[r2SCAN+U and HSE06] In2MnZnO6 (space group R3): electronic permittivity = 5.11, ionic permittivity = 10.6, refractive index = 2.26, birefringence = 0.064, reflectance below the gap = 0.150, electronic polarisability = 15.3 Å³ per formula unit
[r2SCAN and HSE06] BaSrRu2O8 (space group R-3): strongest infrared line = 766 cm-1, strongest infrared line's intensity = 2972 km/mol, total infrared intensity = 5644 km/mol, highest polar longitudinal frequency = 845 cm-1